Calculated properties

## MgCd7SeTe7 (Pmm2)
GGA-PBEsol results
m_e*: 0.07 m0

## ilmenite-type calcium metastannate, +0.75% shear strain between [1-100] and [11-20]
HSE06+BSE results
reflectance R at λ = 589 nm: 11.44 %
refractive index at 589 nm: 2.022

## CaNiCoC2 (I-4m2)
MS-PBEl results
DOS near E_F (about ±0.2 eV): 0.580 states/eV per atom

## CuAu-type copper indium disulfide, +0.5% uniaxial strain along [110]
rMS-RPBEl results
optical absorption threshold at 10 per micron: 1.692 eV
reflectance R at λ = 589 nm: 24.76 %
refractive index at 589 nm: 2.740
absorption index k at 589 nm: 0.761
refractive index at 193 nm: 1.883
absorption index k at 193 nm: 1.671
lab value: unstrained CuInS2 (chalcopyrite, I-42d): refractive index 2.6